Calculated properties

| compound | space group | method | remark | formation enthalpy [eV per atom] |
|---|---|---|---|---|
| VNbO4 | Cmmm | r2SCAN meta-GGA | doubtful: it includes the strain energy of another functional's geometry | -2.81 |